SrZnNF [#129], (100) face, 3.7 Å slab / AM05 / ionization energy: 3.0 eV
diantimony tritelluride [#166], 2D slab, number of layers: 3 / revPBE+D3(BJ) / ionization energy: 3.7 eV
GaAl2As3 [#44], (010) face, 6.1 Å slab / r²SCAN / ionization energy: 5.4 eV
rock-salt silver monochloride, (001) face, 8.2 Å slab / r²SCAN / ionization energy: 5.5 eV; vs experiment: AgCl (Fm-3m): ionisation energy 7.55 eV (UPS)
zirconium pentatelluride [#63], 2D slab, number of layers: 2 / PBE+D3(BJ) (remark: doubtful: the k-points may have missed a band edge, or a crossing of bands) / ionization energy: 4.4 eV
wurtzite GaN [P63mc], (10-10) surface, 8.3 Å film / LDA / ionization energy: 6.0 eV; vs experiment: GaN (P63mc): ionisation energy 7.5 eV (p-type; sum of electron affinity and band gap)
TiSiO4 [P21], (001) surface, 4.8 Å film / r²SCAN / ionization energy: 6.5 eV
Na2CoGaO4 [#12], (010) face, 5.9 Å slab / PBEsol / ionization energy: 3.5 eV